Simulation summary

formula  space group  functional  surface energy γ [J m⁻²]
magnesium molybdate(110) slab  No. 2  r2SCAN meta-GGA  0.72